With r2SCAN+rVV10, we obtain for the initially clean β-Si$_{3}$N$_{4}$(10-10) surface after adsorption of 6.8 HBr molecules per nm² (1.32 nm² surface cell) (remark: a rebuilt layer, which a real surface needn't reach) a mean Bader charge before the modification (lifted surface Si bonded to 3 Br of the added atoms) of 3.11 e and a mean Bader charge after the modification (lifted surface Si bonded to 3 Br of the added atoms) of 2.84 e.